DFT results

HSE06 run on AgBiTi2O6 (space group R3, #146) finished: calculated band gap Eg = 3.65 eV
r2SCAN run on Lu2N (space group R-3m, #166) finished: E_form = -1.30 eV/atom
r2SCAN run on Rb4(NO2)I3 (space group C2, #5) finished: pressure coefficient of the mean refractive index = 34.43 10⁻³ per GPa, largest longitudinal-mode acousto-optic figure of merit = 28.66 10⁻¹⁵ s³/kg, max. Brillouin FOM (n⁷p²/ρv) = 219.3 10⁻⁹ m² s/kg
r2SCAN, of the electrons alone, at long wavelengths run on K3NaP2O6F2 (space group P-3m1, #164) finished: n_max − n_min = 0.019, refraction index = 1.487
HSE06 run on Li2MoO3(TeO3) (space group R3, #146) finished: calculated smallest direct band-gap energy Eg,dir = 3.66 eV
r2SCAN run on LiTiIrPt (space group F-43m, #216) finished: E_form = -0.84 eV/atom
r2SCAN run on SrCd4 (space group Imma) finished: E_form = -0.21 eV/atom
PBEsol with the coupling to phonons run on BeScBr (space group P-3m1, #164) finished: electronic specific heat coefficient γ = 6.96 mJ/(mol K²)